compound	symmetry	case	method	surface formation energy [J/m^2]
Ta3NiS6(0001) slab	No. 182	alternate slab termination	r2SCAN	0.56